Crystal & Space group & Functional & Result \\
\hline
Zr4GeTe4 & C2/m & r2SCAN+rVV10 & states at Fermi level with spin-orbit coupling 0.41 per eV per atom \\
Cs-Ga compound CsGa$_{3}$ & I$\bar{4}$m2, No. 119 & r²SCAN & elastic constant (C11) 85.5 GPa; elastic constant (C12) 6.1 GPa; elastic constant (C13) 11.5 GPa; elastic constant (C33) 92.4 GPa; elastic constant (C44) 31.9 GPa; elastic constant (C66) 18.1 GPa \\
CsNaAg$_{2}$Po$_{2}$ & P$\bar{3}$m1, No. 164 & r2SCAN+rVV10 & computed least direct gap 0.33 eV; computed band gap with spin-orbit coupling 0.00 eV \\
Ta-Ni-Al compound Ta$_{2}$Ni$_{3}$Al & P6$_{3}$/mmc, No. 194 & r²SCAN & plasma frequency 3.32 eV; rms Fermi velocity 2.34 ×10⁵ m/s; resistivity times mean free path 12.2 ×10⁻¹⁶ Ω m²; lowest plasma frequency 3.07 eV; highest plasma frequency 3.78 eV; resistivity times mean free path along best axis 10.2 ×10⁻¹⁶ Ω m² \\